Task: estimate the HSE06 hybrid DFT result for Ag2IrO4 (C2/m).
Answer: calculated bandgap energy 0.00 eV

Task: estimate the r2SCAN meta-GGA result for scandium aluminum germanide (Sc4AlGe7) (No. 119).
Answer: bulk resistivity times mean free path along the axis where the product is largest 53.1 ×10⁻¹⁶ Ω m²